Simulation summary

Within optB88-vdW, A15 V3Si (space group Pm-3n) is found to have a spin moment of V of 0.00 μB.